{"formula": "O at an interstitial site in low-density amorphous InGaZnO4, ρ = 5.24 g cm⁻³", "case": "at a site where it rests at charge 0 as a peroxide ion, with O bonded to Ga at 1.93 Å, In at 2.14 Å, and O bonded to In at 2.24 Å, Zn at 2.31 Å, In at 2.31 Å", "xc": "HSE06 (relaxed in HSE06)", "remark": "a learned potential made the glass; not checked against measurements, and a related check on crystals missed; one site in one model", "effective two-electron correlation energy (U_eff) [eV]": -0.53}